Relaxed structures from a DFT study of C on O's site in a stack of amorphous Al2O3 between Ru(0001) electrodes

They can include metastable forms and reference structures, such as a clean host or a free molecule. Learned potentials proposed many of the starting structures, and made any amorphous part.

A periodic cell (Al56O84Ru75, net moment 1.3 μB), relaxed in HSE06:
215
Lattice="9.7515 0 0 0.3751 9.7442 0 0.039 -0.5959 27.3026" pbc="T T T"
Ru 9.394 4.203 0.046
Ru 4.803 5.466 0.047
Ru 7.534 6.205 0.05
Ru 3.001 7.498 0.047
Ru 8.25 8.826 0.013
Ru 3.371 0.366 0.094
Ru 5.99 0.95 0.117
Ru 8.617 1.65 0.059
Ru 1.496 2.298 0.1
Ru 4.057 2.901 0.074
Ru 2.176 4.937 0.109
Ru 0.382 6.763 0.077
Ru 5.562 8.176 0.091
Ru 7.487 0.543 2.098
Ru 0.344 1.188 2.085
Ru 5.596 2.524 2.109
Ru 8.219 3.146 2.066
Ru 3.724 4.438 2.124
Ru 6.356 5.103 2.059
Ru 8.984 5.748 2.101
Ru 1.85 6.412 2.103
Ru 4.469 7.032 2.093
Ru 7.108 7.705 2.077
Ru 9.733 8.343 2.077
Ru 2.594 8.999 2.077
Ru 5.222 9.638 2.107
Ru 2.973 1.858 2.16
Ru 1.074 3.784 2.161
Ru 3.337 0.341 4.229
Ru 5.988 0.995 4.228
Ru 8.609 1.636 4.212
Ru 4.101 2.939 4.228
Ru 6.738 3.587 4.207
Ru 9.338 4.241 4.217
Ru 2.236 4.886 4.237
Ru 4.862 5.546 4.223
Ru 7.477 6.193 4.219
Ru 0.341 6.845 4.217
Ru 3.001 7.498 4.206
Ru 5.603 8.127 4.221
Ru 8.241 8.788 4.214
Ru 1.106 9.428 4.237
Ru 1.484 2.265 4.255
Ru 4.839 -0.095 6.306
Ru 5.627 2.482 6.328
Ru 3.734 4.465 6.349
Ru 6.369 5.103 6.313
Ru 8.979 5.747 6.314
Ru 1.842 6.416 6.314
Ru 9.731 8.347 6.342
Ru 7.469 0.57 6.351
Ru 0.335 1.202 6.378
Ru 2.969 1.851 6.404
Ru 8.256 3.143 6.354
Ru 1.09 3.795 6.366
Ru 4.47 7.037 6.38
Ru 7.09 7.69 6.369
Ru 2.594 8.995 6.37
Ru 6.691 3.609 8.318
Ru 3.364 0.303 8.405
Ru 5.909 0.929 8.387
Ru 8.596 1.599 8.428
Ru 1.456 2.296 8.43
Ru 4.153 2.989 8.358
Ru 9.403 4.276 8.4
Ru 2.221 4.888 8.362
Ru 4.937 5.475 8.408
Ru 7.503 6.242 8.381
Ru 0.368 6.82 8.387
Ru 2.947 7.467 8.379
Ru 5.583 8.195 8.409
Ru 8.251 8.762 8.356
Ru 1.124 9.408 8.38
O 4.703 -0.005 9.959
O 5.811 4.016 10.051
O 8.503 1.231 10.49
Al 2.534 4.086 10.646
Al 7.66 7.355 10.771
O 1.43 2.59 11.056
Al 9.393 2.603 11.075
O 8.702 4.281 11.095
Al 6.859 4.594 11.313
O 7.102 8.895 11.429
O 6.441 6.29 11.636
Al 5.08 0.048 11.723
O 3.817 3.693 11.905
O 1.723 5.151 11.907
Al 7.715 0.589 11.954
Al 9.749 5.345 12.099
O 8.969 6.916 12.082
O 6.163 1.37 12.307
Al 2.216 1.953 12.507
O 3.806 1.211 12.621
O 8.966 2.132 12.778
Al 5.099 2.728 12.859
O 6.656 3.773 12.87
O 4.74 8.619 12.893
Al 5.542 7.027 12.985
Al 2.963 4.704 13.204
O 8.907 9.402 13.249
O 1.456 0.573 13.276
O 4.151 6.046 13.386
O 9.389 4.639 13.707
Al 8.655 7.732 13.665
O 2.22 3.096 13.812
Al 3.051 -0.166 13.868
Al 8.087 3.336 13.987
Al 9.558 0.838 14.069
O 6.935 7.451 14.12
O 4.656 3.377 14.557
O 2.251 5.354 14.736
O 2.785 8.188 14.77
O 9.855 7.109 14.878
Al 0.549 5.387 15.012
O 8.271 1.843 15.067
Al 3.473 6.598 15.12
O 3.435 0.853 15.406
Al 2.998 2.626 15.351
O 7.411 4.37 15.367
O 0.298 -0.056 15.549
Al 5.64 4.534 15.539
O 5.173 6.288 15.615
Al 6.426 7.663 15.845
Al 1.34 8.065 15.947
O 1.295 2.409 16.236
O 7.676 9.04 16.263
Al 7.449 1.073 16.48
O 9.926 4.791 16.627
O 2.588 6.827 16.773
Al 0.626 0.977 16.909
O 5.877 1.632 16.884
O 3.335 3.43 16.921
Al 8.148 4.985 16.874
O 7.521 6.668 16.922
O 5.131 8.548 16.993
Al 3.68 0.243 17.078
O 5.714 4.264 17.254
Al 1.516 3.712 17.455
O 0.356 7.989 17.571
Al 8.379 8.082 17.612
O 1.903 -0.099 17.66
O 8.831 1.194 17.772
Al 4.876 2.762 17.779
Al 3.131 6.223 18.324
O 3.89 1.374 18.478
O 7.878 4.611 18.535
Al 5.609 7.869 18.557
O 4.893 6.271 18.651
O 2.235 4.798 18.798
O 0.684 2.879 18.937
Al 6.062 4.897 18.893
O 7.264 8.426 18.933
Al 1.441 8.53 18.875
Al 8.905 1.952 19.526
O 5.332 3.368 19.526
O 2.702 7.467 19.506
O 7.197 1.317 19.772
O 5.06 8.82 19.897
O 9.186 6.654 20.049
Al 1.607 3.827 20.138
Al 3.595 1.347 20.195
Al 8.433 5.121 20.181
O 0.472 9.044 20.215
Al 6.347 -0.155 20.26
O 6.663 5.55 20.472
O 2.486 0.124 20.733
Al 6.4 2.597 20.702
O 8.145 3.392 20.669
Al 3.628 8.187 20.89
O 2.821 2.821 20.98
O 5.093 1.12 21.195
O 9.632 1.598 21.205
Al 9.063 7.943 21.183
O 0.644 4.625 21.321
O 7.74 9.114 21.615
Al 0.913 0.207 21.66
O 4.903 7.296 21.938
Al 6.325 6.246 22.014
Al 8.562 2.533 22.326
O 2.588 7.97 22.384
O 6.693 2.61 22.463
O 7.972 6.717 22.484
O 9.966 8.717 22.685
Al 2.717 2.715 22.774
Al 5.01 0.863 22.996
Al 0.645 4.761 23.049
O 1.743 1.285 23.089
Al 8.01 -0.222 23.347
O 5.915 5.089 23.257
O 4.316 2.428 23.44
Al 4.134 7.701 23.508
O 9.096 3.737 23.557
O 2.215 4.171 23.616
O 3.8 -0.246 23.717
O 8.679 1.353 23.738
Al 5.766 3.418 23.833
Al 1.492 7.703 23.765
O 6.316 0.201 23.867
O 0.436 6.284 23.896
Al 8.493 6.677 24.16
Al 2.329 0.414 24.518
O 2.999 6.704 24.477
O 5.611 7.438 24.548
O 8.281 8.316 24.76
Al 8.561 2.663 24.996
Al 5.917 5.762 24.985
O 1.595 8.925 25.036
Al 2.916 5.033 25.097
O 6.82 2.983 25.166
O 4.651 4.533 25.216
Al 6.562 8.822 25.224
O 7.638 5.676 25.266
O 2.909 1.298 25.904
Ru 6.758 2.975 27.294
Ru 1.163 8.813 27.28
